First-principles data

formula & system & method & remark & result \\
\hline
wurtzite GaN alloyed with Gd at 33.3% of the cation sites & (0001) film, +3% epitaxial strain, one Ga$_{32}$Gd$_{16}$N$_{48}$ SQS supercell & r2SCAN+rVV10 & not checked against measurements & longitudinal sound speed along c at open circuit 5.87 km/s \\
Si$_{0.5}$Ge$_{0.5}$(100)(2×1) with two Cl per dimer (one on each atom) & etch step (*Ge)(*Si)(*SiCl)GeCl + HCl(g) → (*Si)(*SiCl)GeCl2 + *GeH (HCl breaking the Ge-Ge back bond), at the Ge that starts bonded to Cl at 2.16, Si at 2.40, Si at 2.47 and Ge at 2.44 Å, whose 2.44 Å bond breaks, 1.22 nm² cell & HSE06-D3(BJ)//r2SCAN+rVV10 with a ωB97M-V cluster correction & r2SCAN+rVV10 missed its lab check on barriers; a lower path may exist; one random arrangement of the alloy & activation barrier (from the adsorbed state) 2.25 eV; transition-state energy (relative to the separated reactants) 2.10 eV; reverse barrier 1.50 eV; overall barrier (largest rise from any state to a later one) 2.25 eV \\
tetragonal PTO & Ta$_\text{i}$ & HSE06 & a lower state may be missing; a less sure level; an unsure finite-size correction; the guest may have taken a host atom's site; this method missed its lab check on levels & emission width at 300 K (hole capture at charge +4) 0.63 eV \\
B3 aluminum antimonide & W$_\text{Al}$ & r2SCAN+rVV10 & - & distance from the W atom to its nearest neighbour, Sb (charge +1) 2.68 Å; displacement of the W atom from the lattice site (charge +1) 0.08 Å; distance from the W atom to its nearest neighbour, Sb (charge 0) 2.68 Å; displacement of the W atom from the lattice site (charge 0) 0.07 Å \\
amorphous Si3N4 with 4.3 NH2 and 4.3 NH per nm² & MoCl5 adsorbed on a full inhibitor layer of trichloro(propyl)silane (bound by Si(nPr)Cl3 + H* → SiC3H7Cl2* + HCl; 2.6 per nm²), 1.16 nm² cell & transition-state theory on optB88-vdW//r2SCAN+rVV10 & not checked against measurements; one patch of a glass that a learned potential made; the slab has a lower form; with estimated vibrations & Arrhenius activation energy of molecular desorption (400 °C) 0.81 eV; log10 of the rate constant of molecular desorption in s⁻¹ (250 °C) 8.7; log10 of the rate constant of molecular desorption in s⁻¹ (400 °C) 10.5; log10 of the rate constant of molecular desorption in s⁻¹ (550 °C) 11.6 \\
pre-reaction complex of the gas-phase oxidative addition Ru(CO)$_4$ + SiH$_2$Cl$_2$ → RuH(SiHCl$_2$)(CO)$_4$ & S = 0 & PW6B95-D3(BJ)//ωB97X-D3(BJ) & not checked against measurements & enthalpy at 298 K relative to the separated reactants -24.7 kJ/mol \\
Si(OEt)4 adsorbed on Si(111), with one CH3 on each top Si atom & molecular adsorbate, areal density 0.87 nm⁻² & rev-vdW-DF2//r2SCAN+rVV10 & not checked against measurements & adsorption energy (negative if bound) -0.56 eV \\
short-circuited NiAl(001)/AlN(0001)/NiAl(001) capacitor with a wurtzite film and Ni-terminated electrodes & monodomain ferroelectric 8 cation layers thick, CsCl-type NiAl constrained to its in-plane lattice, abrupt interfaces & LDA on r2SCAN+rVV10 geometries & the same calculation in HSE06 missed its lab check; the electrode is strained by up to 6.0% & electron barrier (interface that the polarization points away from) 3.01 eV; electron barrier (interface that the polarization points toward) 2.42 eV; hole barrier (interface that the polarization points away from) 1.30 eV; hole barrier (interface that the polarization points toward) 1.89 eV \\